{"compound": "O vacancy near the SiO2/GaN interface, polar faces of GaN", "system": "interface 1 between GaN (Ga face, (0001)) and amorphous SiO2, 5.8 Å into the SiO2, 2 Si nearest neighbours", "method": "TASK", "remark": "one site in one model; not converged with the cell's size; the same calculation in HSE06 missed its lab check", "energy of the +2/0 transition level relative to the valence-band edge of GaN [eV]": 2.10}
{"compound": "nitrogen vacancy near the Al2O3/GaN(0001) interface", "system": "1.5 Å into the GaN from interface 1 (Ga-face (0001) GaN against Al2O3), site bonded to 4 Ga", "method": "DFT (r2SCAN)", "remark": "one site in one model; a metastable level in HSE06; the defect moves or rebonds away from this site; includes a wider rearrangement of the stack; the same calculation in HSE06 missed its lab check", "energy of the +2/+1 transition level relative to the valence-band edge of GaN [eV]": 0.40}
{"compound": "an N vacancy near the interface of Si3N4 on the polar faces of GaN", "system": "3.4 Å into the amorphous Si3N4 from interface 1, the Ga face, (0001), of GaN against Si3N4, at a site bonded to 3 Si", "method": "DFT (r2SCAN)", "remark": "one site in one model; one charge is only metastable; the same calculation in HSE06 missed its lab check", "energy of the 0/-1 transition level relative to the valence-band edge of GaN [eV]": 2.64}